DFT results

Sb(SiMe3)3 adsorbed on hydroxylated α-Al2O3(0001), with 15.3 bridging OH per nm², molecularly adsorbed at 0.73 per nm² by r2SCAN+rVV10 (remark: not checked against measurements) → adsorption energy, defined as E(adsorbate/surface) − E(surface) − E(free adsorbate) -0.97 eV
SiH2Br2 adsorbed on the Mo(321) surface by rev-vdW-DF2 (remark: this method missed its lab check; some starts fell apart, so it may be short-lived) → energy of adsorption (negative = exothermic) -1.02 eV, formation energy referenced to gas-phase HBr, SiH4 and H2 -2.54 eV
NH3 on clean Si0.5Ge0.5(100)-p(2×2) with buckled dimers, molecularly adsorbed at 0.82 per nm² by RPA+rSE@PBEsol//r2SCAN+rVV10 (remark: this method missed its lab check; one random arrangement of the alloy) → adsorption energy, defined as E(adsorbate/surface) − E(surface) − E(free adsorbate) -1.51 eV
atomic O adsorbed on hydroxylated monoclinic HfO2(-111), with 2.3 terminal OH and 2.3 bridging OH per nm², coverage of 0.76 × 10¹⁴ cm⁻² by HSE06-D3//r2SCAN+rVV10 (remark: not checked against measurements) → adsorption energy, defined as E(adsorbate/surface) − E(surface) − E(free adsorbate) -2.37 eV, E(adsorbate/surface) − E(surface) − ½E(O2) 0.34 eV
TiCl3* on TiSi2(131) (C54 phase, Si/Ti termination, cell with a < b < c) by optB88-vdW//rev-vdW-DF2 (remark: the same calculation in rev-vdW-DF2 missed its lab check) → energy of adsorption (negative = exothermic) -4.41 eV, formation energy relative to Ti(s), HCl(g) and H2(g) -7.33 eV
SiH2I2 on amorphous SiO2 with 4.1 Si-CH3 groups/nm², molecularly adsorbed at 0.69 per nm² by RPBE-D3//r2SCAN+rVV10 (remark: not checked against measurements; one small patch, and a learned potential made the glass) → adsorption energy, defined as E(adsorbate/surface) − E(surface) − E(free adsorbate) -0.54 eV
ClF3 adsorbed on Si(100)-(2×1), with one OH and one H on each dimer, and every OH on the same side of the row, coverage 0.85 per nm², intact by RPBE-D3//r2SCAN+rVV10 (remark: not checked against measurements; at best metastable, as a reacted form is lower in r2SCAN+rVV10) → adsorption energy, defined as E(adsorbate/surface) − E(surface) − E(free adsorbate) -0.60 eV
Al(C2H5)3 adsorbed on Al-terminated θ-CuAl2(001) precovered with 15.7 Al per nm², A = 1.46 nm² by r2SCAN+rVV10//rev-vdW-DF2 (remark: the same calculation in rev-vdW-DF2 missed its lab check on clean surfaces) → energy of adsorption (negative = exothermic) -1.32 eV, change in adsorption energy relative to the clean surface (positive = weaker binding) 0.02 eV
WF6 adsorbed on θ-TaN(0001), with a full layer of NH in the places of the next N, coverage 1.12 per nm², intact by vdW-DF2 (remark: not checked against measurements; an idealized termination) → adsorption energy, defined as E(adsorbate/surface) − E(surface) − E(free adsorbate) -0.99 eV
CH3C(CH2)CH3 adsorbed on the W(110) surface by RPBE//rev-vdW-DF2 (remark: the same calculation in rev-vdW-DF2 missed its lab check) → energy of adsorption (negative = exothermic) -0.50 eV, E_form using CH4 gas and H2 gas as references 3.18 eV
Al(CH3CH(CH2)CH3)2(Me-amd)/RhAl(110) (Al/Rh-terminated), Me-amd: N,N'-dimethylacetamidinate by RPBE//rev-vdW-DF2 (remark: the same calculation in rev-vdW-DF2 missed its lab check) → energy of adsorption (negative = exothermic) 0.66 eV, reaction energy to form it from solid aluminum and gaseous CH4, NH3 and H2 11.49 eV
PhEt adsorbed on Ru(10-11), PhEt: ethylbenzene by RPBE//rev-vdW-DF2 (remark: the same calculation in rev-vdW-DF2 missed its lab check) → energy of adsorption (negative = exothermic) -0.59 eV, E_form using CH4 gas and H2 gas as references 7.89 eV